Computed values

Formula & Symmetry & System & Functional & Calculated energy band gap [eV] & experiment \\
\hline
ZrS₂ & R3̄m & under an applied pressure of 0.5 GPa & HSE06+D3(BJ) & 1.15 & ZrS2 (P-3m1) at ambient pressure: band gap = 1.7 eV \\